First-principles data

Ti2SSe2Te (P3m1) | r2SCAN+rVV10 | density 5.039 g/cm³ | mean distance to the nearest neighbour 2.540 Å | lattice constant a 3.558 Å | lattice constant c 12.43 Å | mean distance from the Ti site to its 6 nearest neighbours 2.574 Å
Mg2Rb2H4ClF (I4/mmm) | HSE06 (remark: doubtful: it includes the strain energy of another functional's geometry) | formation energy -1.00 eV/atom
Hf2ZrIn3 (Cmmm) | HSE06 | density of states within about 0.2 eV of the Fermi level 0.483 states/eV per atom | shear modulus (Hill average) 63.29 GPa | Young's modulus (Hill average) 157.8 GPa | Poisson's ratio (Hill average) 0.247 | longitudinal speed of sound in a polycrystal 4.307 km/s | transverse speed of sound in a polycrystal 2.497 km/s
AcSCl (F-43m), +1% biaxial strain in the (111) plane, other dimensions held | HSE12 | calculated band gap 5.07 eV
Al6TiLu (P-6m2) | r2SCAN | volume 16.8 Å³/atom
AgAlTi2 (P4/mmm) | EAM (force field) | volume 17.7 Å³/atom
ZnCaBaCs2Se4 (Cm), +3% biaxial strain in the (010) plane | BEEF-vdW | calculated band gap 1.48 eV
PtNiW2 (Pmmm) | HSE06 | volume 14.2 Å³/atom
CdZn2S3 (P63mc) | Stillinger-Weber (force field) | volume 21.4 Å³/atom
TiCr2SiC4 (P3m1) | r2SCAN | density 4.348 g/cm³ | mean distance to the nearest neighbour 1.907 Å | lattice constant a 3.207 Å | lattice constant c 9.776 Å | mean distance from the Cr site to its 4 nearest neighbours 1.893 Å
Ba2V2Se2OF2 (I4/mmm), -1.5% uniaxial strain along [100] | PBEsol (remark: not the ground state; doubtful) | volume 17.8 Å³/atom
AuAgCl6 (R-3), -1.5% biaxial strain in the (0001) plane | HSE06 | calculated band gap 1.55 eV
Sr2SiGeN4 (I-4) | TM (remark: doubtful) | electron effective mass 0.49 m_e
ZnCu2GeS3Te (Cm) | GAM | formation energy -0.25 eV/atom
Ga3InP2Sb2 (P-4m2), -1% biaxial strain in the (001) plane | PBEsol | energy relative to the unstrained cell 1.546 meV/atom | mean in-plane stress, positive in tension -0.989 GPa
Al2AuPt2Zr3Mg (Amm2) | PET-OMat-S (machine-learned potential) | bulk modulus 130 GPa
PbSrBa2Te2S2 (P2/m) | v2-sregTM (remark: doubtful) | electron effective mass 0.47 m_e
PbHgCu2S4 (I-42m), at 1 GPa | PBEsol | lowest optical phonon at the zone centre (negative if imaginary) 46.30 cm⁻¹
Ta2Si (I4/mcm), -2.4% biaxial strain in the (110) plane | r2SCAN+rVV10 | density of states within about 0.2 eV of the Fermi level 0.477 states/eV per atom
KLiNb2O6 (R3m) | HSE06 | calculated band gap 3.98 eV
AlCoIrSc (F-43m) | PBEsol | bulk modulus 185 GPa
Ru7Nb (P-6m2) | PBEsol | lowest optical phonon at the zone centre (negative if imaginary) 50.32 cm⁻¹ | resistivity from phonons at 300 K (in the basal plane) 11.12 μΩ cm | resistivity from phonons at 300 K (along c) 27.91 μΩ cm | electron-phonon coupling constant λ 0.590 | electrons' mean free path at 300 K 6.075 nm
AlCd2 (Cmmm) | r2SCAN | calculated band gap 0.00 eV
Mo2Ti3Si2C7 (R3m), -2.25% biaxial strain in the (0001) plane | r2SCAN | lowest optical phonon at the zone centre (negative if imaginary) 25.16 cm⁻¹